r2SCAN run on low-density a-InGaZnO4 (ρ = 4.75 g/cm³), In atom (neighbours O at 2.08, 2.08, 2.13, 2.15 and 2.52 Å; nearest metal Ga at 3.14 Å; 2.33 Å from the defect) at an O vacancy (charge +1; the missing O was bonded to 2 In and 1 Ga; nearest metals Ga at 1.7 Å, In at 2.3 Å, In at 2.3 Å, Ga at 3.3 Å and Zn at 3.3 Å) (remark: not checked against measurements; a learned potential made the glass; this method's Ga and In couplings were 30 to 70% too small in two measured radicals; the isotropic part lacks core polarization; this form is never the stable one in HSE06) finished: A_iso(¹¹⁵In) = 373 MHz, ¹¹⁵In hyperfine coupling tensor principal component (smallest in magnitude) = 366 MHz, A_mid(¹¹⁵In) (hyperfine principal value of intermediate magnitude) = 368 MHz, principal hyperfine parameter A_ii of ¹¹⁵In (largest in magnitude) = 383 MHz